Calculated properties

crystal  symmetry  system  functional  remark  result
Si(111)–OH (one OH per topmost Si) after F substitution at 2.6 sites per nm²  -  reaction OH(surface) + HF(g) → F(surface) + H2O(g), 1.15 nm² cell  r2SCAN+rVV10  this method missed its lab check on metals  integral reaction energy at this coverage, averaged from zero coverage -0.33 eV; interval-averaged reaction energy (coverage from 0.9/nm² to the current coverage) -0.33 eV
ZnTe  F-43m  Sb on Te's site, charge -1, no free-carrier scattering, 1e20 defects/cm³  PBEsol (partly with r2SCAN force constants) + T-matrix and Boltzmann transport  the same calculation in r2SCAN missed its lab check on dopants that give free carriers; the defect's scattering is probably a little low; the change in the bonds probably reaches beyond the atoms calculated  phonon thermal conductivity at room temperature with defect-induced force-constant changes but no mass difference 20.3 W/mK
fluorinated (10-10) facet of wurtzite-phase ZnO carrying 11.9 F per square nanometre  -  ligand transfer F* + HI → I* + HF, which hands I to a top Zn atom (originally bonded to 4 F and 1 O), 1.34 nm² cell  ωB97M-V//r2SCAN+rVV10  not checked against measurements; the surface is metastable, as it has a lower form  energy of the lowest-energy bound state located relative to the separated reactants -1.46 eV; ΔEr from the lowest-energy bound state found to the separated products 0.59 eV
wurtzite-type Al0.86B0.14N(0001) capacitor with Nb-terminated NbN(111) electrodes at zero bias  -  8 cation planes thick, ordered alloy with zigzag chains of the rarer cation, rock-salt NbN strained to fit the film, single domain  LDA on r2SCAN+rVV10 geometries  the same calculation in HSE06 missed its lab check; an electrode reconstructed; an interface reacted  n-type Schottky barrier with polarisation pointing away from the interface 1.76 eV; Φn (P pointing toward the interface) 2.15 eV; φBp at the interface where P points from the electrode into the film 2.78 eV; hole Schottky barrier height with polarization pointing toward the interface 2.38 eV
reaction Ru(CH3)Cp(CO)2* → Ru(cyclo[CCHCHCHCH])(CH3)(CO)2* + H* on Ru(0001) precovered with 6.3 CH3 per nm²  -  1.59 nm² cell  rev-vdW-DF2  the layer rearranges into a higher form than its reference, and a lower one may exist; the search may have missed a lower arrangement of the layer  dTS(C-H), breaking bond 1.53 Å; modulus of the imaginary harmonic frequency of the transition structure on a rigid slab 826 cm^-1; net charge on the adsorbate at the saddle point (Bader partitioning) -1.17 e; ZPE difference between transition state and initial state -0.16 eV
organosilicate glass (SiCOH) with CH2 as a quarter of its bridges (modelled as Si32C16O48H32)  -  reaction Si-O + H2S → Si-SH + H-O of one molecule with one Si-O bond, at one 1.64 Å bond picked for a low transition state, with the attacked Si bonded to 3 O and 1 C, and the leaving O to 2 Si at an angle of 135° to the bond  r2SCAN on r2SCAN+rVV10 geometries  barely checked against measurements; the glass is a bond-switching model; probably about 0.2 eV too low, to judge by coupled cluster on molecules  TS energy (relative to the isolated molecule and bare glass) 1.74 eV; energy barrier relative to the most stable pre-reaction complex at the bond 1.60 eV
amorphous In-Zn oxide (In:Zn = 1:3)  -  Zn atom (bonded to 4 O at 1.98 to 2.04 Å), defect-free, quenched sample 6  HSE06 on r2SCAN geometries  such values missed their lab check; a learned potential made the glass  ⁶⁷Zn quadrupolar coupling constant C_Q 17.8 MHz
reaction H2O* + F* → HF* + OH* on Al/Cu-terminated η2-CuAl(001) (axes b < c < a)  -  -  harmonic transition-state theory on optB88-vdW//rev-vdW-DF2  the same calculation in rev-vdW-DF2 missed its lab check on barriers; a lower minimum lies just before the saddle  log10 of the forward rate constant in s⁻¹ at 200 °C, per site at unit coverages 2.7; log10 of the forward rate constant in s⁻¹ at 300 °C, per site at unit coverages 4.7; log10 of the forward rate constant in s⁻¹ at 400 °C, per site at unit coverages 6.1
Na at the Mo(001)/TiN(001) coincidence interface  -  one solute atom per 0.79 nm², matched at 8:9 surface cells, rotated by 45°, TiN strained by -0.7% and -0.7%  DFT (r2SCAN)  not checked against measurements; an idealized interface, with no sites tried inside the TiN  solute segregation energy to the free Mo fracture surface relative to a substitutional site in bulk Mo (negative if bound) -4.15 eV
surface step Si(CH3)2(CHCH2)* → Si(CH3)2* + CH2CH* on aluminum/copper-terminated θ-CuAl2(101)  -  -  harmonic transition-state theory on RPBE//rev-vdW-DF2  -  log10 of the rate constant of the forward reaction in s⁻¹ at 200 °C 9.6; log10 of the rate constant of the forward reaction in s⁻¹ at 300 °C 10.4; log10 of the rate constant of the forward reaction in s⁻¹ at 400 °C 10.9; log₁₀(k_−1/s⁻¹), reverse step, per site with θ = 1 for each reacting adsorbate, T = 300 °C 9.2
CH3 on PF3-precovered (4.0 nm⁻²) Si-terminated tetragonal MoSi2(112)  -  1.24 nm² cell  optB88-vdW//rev-vdW-DF2  the same calculation in rev-vdW-DF2 missed its lab check on clean surfaces; the surface itself rearranges; the layer rearranges into a lower form than its reference; an adsorbed state may be short-lived; the layer has a lower arrangement that the search missed; the search may have missed a lower arrangement of the layer  energy of adsorption (negative = exothermic) -2.88 eV
the sublimation 1/2 Li2(C11H25N2Si)2(s) → LiC11H25N2Si(g) (C11H25N2Si has SMILES CC(C)[N-][Si](C)(C)CN1CCCCC1)  -  molecular crystal, space group C2/c, 2 formula units per primitive cell  r2SCAN-D4//rev-vdW-DF2  the same calculation in rev-vdW-DF2 missed its lab check on differences between like compounds  sublimation energy excluding zero-point and thermal contributions 165.3 kJ mol⁻¹; molar enthalpy of sublimation at T = 298 K, taken as the electronic sublimation energy minus 2RT 160.3 kJ mol⁻¹
reaction SiH2Cl2* → SiH2Cl* + Cl* on Si-terminated PtSi(011) (axes b < a < c) precovered with 3.8 CH3 per nm²  -  1.58 nm² cell  r2SCAN+rVV10//rev-vdW-DF2  the same calculation in rev-vdW-DF2 missed its lab check on clean surfaces' barriers  activation barrier relative to the adsorbed reactant 0.42 eV; reverse activation barrier from the separately adsorbed products 2.06 eV; Ea,app (from the gas-phase reactant) -0.04 eV; TS energy shift, covered minus clean surface, gas-referenced -0.05 eV
alpha-Al2O3  R-3c  Si on Al's site next to Zn on Al's site, charge +1, spin 1/2, about C1 symmetry, nucleus: O with 3 Al at 1.87 to 1.94 Å and 1 Zn at 2.06 Å, 2.56 Å from the atom with the most spin  hybrid DFT (HSE06)  -  p contribution to the site's PAW-sphere spin magnetisation 0.177 electrons
Zr (zirconium)  P63/mmc  in shear on (0001) along [1-100], other stresses relaxed  DFT (r2SCAN)  -  ε⊥ (normal to the slip plane) at shear strain γ = 17.5% 0.4 %; ε⊥ (normal to the slip plane) at shear strain γ = 19.2% 0.5 %; ε⊥ (normal to the slip plane) at shear strain γ = 21% 0.5 %
amorphous phase of In-Ga-Zn-O with 1:4:1 cation stoichiometry  -  Zn atom (bonded to 5 O; 3.92 Å from the defect) at an O vacancy holding one H (charge -1; as H on metal; the missing O was bonded to 3 Ga; nearest metals Ga at 1.6 Å, Ga at 1.7 Å, Ga at 2.1 Å, Ga at 3.4 Å and Ga at 3.5 Å)  HSE06 on r2SCAN geometries  such values missed their lab check; a learned potential made the glass; metals trap two of the electrons, and in HSE06 such forms are almost never as stable as charge +1  ⁶⁷Zn quadrupolar coupling constant C_Q 14.7 MHz
amorphous SiO2 with 4.1 Si-CH3 per nm²  -  one impact of a neutral 25 eV H atom, incident along the normal, aimed at a point 0.1 Å from the highest Si atom, on a line that passes 1.28 Å from H 1.7 Å above the top and 1.40 Å from C 0.8 Å above the top, slab at 0 K, depths below the host's highest atom, negative above it  r2SCAN molecular dynamics  the pseudopotentials make the closest collision's repulsion too low; one trajectory, not a mean; a learned potential made the glass  kinetic energy (KE) of the substrate atoms at a simulation time of 0.1 fs 0.00 eV; kinetic energy (KE) of the substrate atoms at a simulation time of 1 fs 0.00 eV; kinetic energy (KE) of the substrate atoms at a simulation time of 2 fs 0.00 eV; kinetic energy (KE) of the substrate atoms at a simulation time of 2.9 fs 0.00 eV; kinetic energy (KE) of the substrate atoms at a simulation time of 3.8 fs 0.00 eV; kinetic energy (KE) of the substrate atoms at a simulation time of 4.7 fs 0.02 eV
cubic gallium arsenide  -  complex of N substituting for As and Sn substituting for Ga, charge 0, spin 1/2, about C3v symmetry, nucleus: Ga with 4 As at 2.46 Å, 10.39 Å from the atom with the most spin, mean of 3 alike  r2SCAN on HSE06 geometries  a mean over unlike nuclei or directions  atomic spin population (Voronoi partitioning) 0.007 electrons
the reactant complex of the gas-phase ligand exchange WH2F4 + AlH3 → WH3F3 + AlH2F  -  singlet  PBE0-D3(BJ)//ωB97X-D3(BJ)  not checked against measurements  enthalpy minus the summed enthalpies of the isolated reactants, all at 298 K -118.1 kJ mol⁻¹
Ni3Si (trinickel silicide)  Pm-3m  single additional Zn atom, having taken the site of one Ni, which it pushed off  DFT (r2SCAN)  -  partial charge on zinc from Bader analysis 0.38 e; local magnetic moment on Zn 0.01 μB; V_rel 21.7 Å³; d_min(Zn-Ni) 2.47 Å; d_min(Zn-Si) 2.63 Å
perovskite (SrZrO3)_8 cell with Bi occupying 1 and Na occupying 1 of the Sr positions  -  lowest arrangement found, stress-free, space group P1, pseudocubic axes a ≤ b ≤ c  PBEsol on r2SCAN+rVV10 geometries  this method missed its lab check; functionals give different space groups  optical dielectric constant along the a axis 4.88; electronic dielectric constant ε∞ along b 4.82; high-frequency dielectric constant along c 4.79
α-Ga2O3 in space group R-3c with Ta on 1.56% of its Ga sites, N(Ta) = 6.5×10²⁰ cm⁻³  -  periodic array of neutral dopants, at the undoped r2SCAN lattice, site symmetry 1, no spin-orbit coupling  LAK on r2SCAN geometries  not checked against measurements; another form is close in energy, and other methods may prefer it  rms electron–impurity matrix element times supercell volume at momentum transfer 0.59 Å⁻¹, 1.04 eV from the band edge 31 eV Å³
bare TiN(100)  -  ordered monolayer of the carboxylic acid C7H5F9O2 (R-COOH → RCOO* + ½ H2, R = 1H,1H,2H,2H-perfluorohexyl), 2.8 molecules per nm², 1 per cell  r2SCAN+rVV10 on rev-vdW-DF2 geometries  not checked against measurements  per-molecule reaction energy ΔEr (from the uncoated surface and gaseous reactant, ΔEr < 0 favorable) -2.90 eV; work function of the bare surface 2.80 eV
β-Si3N4(0001) with 6.0 NH2 and 6.0 NH per nm²  -  band of the C-C stretch of C bonded to three C and Ru (mixed with the antisymmetric deformation of CH3 bonded to C; one mode per cell) at the reacting site after the step Ru(dmbd)(CO)3 → Ru(dmbd)(CO)2* + CO (dmbd = 2,3-dimethylbutadiene), 1.5 nm² cell  DFT (PBEsol)  not checked against measurements; the product may have lower forms  absolute IR intensity A per cell (E-field perpendicular to the surface) 0.1 km/mol
clean C54-TiSi2(001)  -  C atom (bonded to 2 F, and to 2 Si and 2 Ti of the surface) of intact adsorbed CF2, coverage 0.64 per nm²  RPBE ΔSCF on r2SCAN+rVV10 geometries  its lab check passed, but had no case like this; the thin slab distorts; the surface is metastable, as it has a lower form; at best metastable, as a reacted form is lower  C 1s BE (vs. EF, one-point calibration to experiment) 287.06 eV
antiferrodistortive strontium titanate  -  Cd substituting for Ti, net spin 1 μB at charge +1 and 0 μB at charge 0, in a metastable form at charge 0  hybrid DFT (HSE06)  depends on the cell's size; may include a distortion of the host itself; from an extrapolated curve; such values missed their lab check  reorganization energy in charge state +1, from the optimized geometry of charge state 0 1.31 eV; Huang–Rhys S of the final charge state +1 after a vertical transition at the geometry of charge state 0 36
bilayer of PtSSe (S-Pt-Se from the bottom) in AbC AcB stacking  -  sites lettered from the bottom, anions in capitals  rev-vdW-DF2 with spin-orbit coupling  not checked against measurements  valence-band maximum (VBM) energy referenced to the upper vacuum level, at a fraction 0.25 of the path from Γ to K -4.970 eV; layer-projected weight of the valence band maximum (VBM) on layer 1 from the bottom 63 %; layer-projected weight of the valence band maximum (VBM) on layer 2 from the bottom 37 %; EC − E_vac (vacuum above, CBM at k = Γ + 0.50(M − Γ)) -4.389 eV; layer 1 contribution to the CBM (layers counted from the bottom) 23 %; layer 2 contribution to the CBM (layers counted from the bottom) 77 %
near-interface H interstitial at Al2O3 on In0.5Ga0.5As(110)  -  0.1 Å into the amorphous Al2O3 from interface 2, the lower (110) face of In0.5Ga0.5As against Al2O3, bonded to 1 As at charge +1, bonded to 1 As at charge -1, Fermi level at the VBM of In0.5Ga0.5As, against H2 molecules  hybrid DFT (HSE06)  one site in one model; not checked against measurements  E_f (q = +1) -0.45 eV; E_f (q = 0) 0.93 eV
baddeleyite-type hafnium oxide  -  complex of C substituting for O and Sn substituting for Hf, on the O site with 3 Hf neighbours at a mean 2.08 Å, net spin 1 μB at charge +3 and 0 μB at charge +2  DFT (r2SCAN)  it has rearranged away from the named sites; one charge is never the lowest (negative U); the host also self-traps holes; such energies were too low in their lab check  vertical emission energy for radiative hole capture at charge state +2 0.37 eV; vertical optical transition energy for hole ionization at q = +3 2.78 eV
CH2NH2* → CH2NH* + H* on Al/Ru-terminated RuAl(110)  -  -  rev-vdW-DF2  this method missed its lab check  activation barrier relative to the adsorbed reactant 0.99 eV
h-boron nitride  P63/mmc  N antisite on the B site, net spin 0 μB at charge +2 and 1 μB at charge +1  HISS  such values missed their lab check  Eem for electron capture at q = +2 (vertical, if radiative) 5.30 eV; vertical optical transition energy for hole ionization at q = +2 0.96 eV
AlNTi2  P63/mmc  Y substituting for Al  DFT (r2SCAN)  -  partial charge on yttrium from Bader analysis 0.71 e; local magnetic moment on Y 0 μB; V_rel 10.7 Å³; d_min(Y-Ti) 2.89 Å; d_min(Y-Al) 3.04 Å